Computed values

According to r²SCAN+rVV10, orthorhombic BrCuSe3 (#53) has an enthalpy of formation of -0.2 eV per atom.
At the PBE0 level, monoclinic HfMgNa2O12P2S (#9) shows an enthalpy of formation of -2.5 eV per atom.
According to r2SCAN, orthorhombic MnNiP (#62) has an enthalpy of formation of -0.6 eV per atom.
At the HSE06 level, Cs3Ta(O2)4 (I-42m) shows an enthalpy of formation of -1.4 eV per atom.
At the r2SCAN level, tetragonal Ba2O4Sc (#139) shows an enthalpy of formation of -3.0 eV per atom.
At the r2SCAN level, orthorhombic SZnZr3 (#63) shows an enthalpy of formation of -0.9 eV per atom.
According to r²SCANh, α-MnMoO4 has an enthalpy of formation of -2.2 eV per atom. Measurements on it find a formation enthalpy of -1191.6 kJ/mol (monoclinic, 298 K).
At the HSE06 level, monoclinic Cu2Se3Tl (#12) shows an enthalpy of formation of -0.3 eV per atom.
According to r2SCAN, tetragonal P3SZr2 (#99) has an enthalpy of formation of -1.2 eV per atom.
At the r2SCAN level, orthorhombic CaLa2P6Ru6 (#71) shows an enthalpy of formation of -1.1 eV per atom.
According to r²SCAN0, orthorhombic AgF5Zn2 (#63) has an enthalpy of formation of -2.3 eV per atom.
According to r2SCAN, Fe4AlSi3 (P4/mmm) has an enthalpy of formation of -0.3 eV per atom.